Calculated properties

| Compound | Symmetry | System | Theory | Remark | Result |
|---|---|---|---|---|---|
| Mn3Ni2 | P4/mmm | (001) surface, 7.6 Å film | r2SCAN+rVV10 | - | density of states within about 0.2 eV of the Fermi energy 0.650 states/eV per atom; spin polarisation in the vicinity of the Fermi level -46.58 %; largest on-site spin moment 3.758 μB |
| Y8Al | I4/mmm | - | PET-OMat-S (machine-learned potential) | - | formation enthalpy -0.03 eV per atom |
| RhAuCu4 | F-43m | neutral Au-on-Cu antisite, 24-atom cell, from the pure elements | OFR2 | doubtful: it includes the strain energy of another functional's geometry | energy of formation 0.52 eV |
| hexagonal Sc4SnBiN2(11-20) surface | P-6m2, #187 | film thickness 5.0 Å | DFT-PBEsol | - | work function φ 3.43 eV |
| tetragonal LaPt3B | P4mm, #99 | Au(Pt) defect (9-fold site), Au doping level: 16.7% | OFR2 | - | density of states within about 0.4 eV of the Fermi energy 0.409 states/eV per atom |
| V3Ir5 | Amm2 | - | N12 | - | density of states within about 0.4 eV of the Fermi energy 0.902 states/eV per atom |
| cubic Cu5ZnO8 | F-43m, #216 | Va(O)× defect (next to 4 Cu), 28-atom host supercell, chemical potentials taken from the elemental phases | DFT (r2SCAN) | - | energy of formation 1.13 eV |
| V2MnPd8 | C2/m | - | hybrid DFT (HSE06) | doubtful: it includes the strain energy of another functional's geometry | formation enthalpy -0.47 eV per atom |